First-principles data

| compound | space group | functional | E_f [eV per atom] |
|---|---|---|---|
| Co₇Mo | P6̄m2 | optB86b-vdW | 0.02 |